Crystal	System	Method	Remark	C_Q(¹¹⁵In) [MHz]
amorphous InGaZnO4	In atom (bonded to 5 O at 2.08 to 2.29 Å), defect-free, quenched sample 1	HSE06 on r2SCAN geometries	such values missed their lab check, which had only other elements; a learned potential made the glass	279